Computed values

| Crystal | Symmetry | System | Theory | Remark | Result |
|---|---|---|---|---|---|
| K2AgInCl6 | Fm-3m | - | PET-OMAD-S (machine-learned potential) | - | average volume per atom 27.0 Å³/atom |
| S-phase Al₂CuMg (001) surface | - | slab thickness = 14.2 Å | DFT-LDA | - | density of states N(E) averaged over approximately EF ± 0.2 eV 0.354 states/eV per atom |
| CdHfAs2O8 | I-4m2 | (100) surface, 10.3 Å film | GGA-PBE | doubtful: it includes the strain energy of another functional's geometry | surface energy σ 0.38 J m⁻² |
| Ge2SeTe | Cm | (010) surface, 12.1 Å film | r2SCAN meta-GGA | - | ionization potential 5.00 eV |
| SSeW | P3̄m1, #164 | isolated sheet, thickness of 2 layers | HSE06@PBE | - | E_vac − E_CBM 3.10 eV |
| Al₃Ga₃P₄Sb₂ | Pmm2, #25 | point defect As_Sb (next to 4 Ga), 1 of 4 replaced | AM05 | doubtful: it includes the strain energy of another functional's geometry | ΔE_sub -0.52 eV |
| K₂NbO₆Ta | Pmm2, #25 | point defect Zr_Ta, 1 of 4 replaced | GGA-PBE | - | lattice parameter a 4.041 Å; length of lattice vector b 8.076 Å; cell parameter along the c axis 4.118 Å; mean dopant–neighbour distance over the 6 closest atoms 2.109 Å; ΔV_atom/V_atom 1.646 % |
| SnO | Pmn21 | sheet, 1 layer | PBE+D3(BJ) | - | formation energy from the elements -1.20 eV per atom |